Simulation summary

CsCeZn2Br8 (cesium cerium zinc bromide) in R-3; HSE; computed lowest direct bandgap: 4.22 eV
Cs3PmAc2Te6 (cesium promethium actinium telluride) in C2/m; HSE (remark: 4f levels left out); computed lowest direct bandgap: 2.65 eV; computed fundamental gap including spin–orbit effects: 2.02 eV; computed direct band gap with SOC: 2.47 eV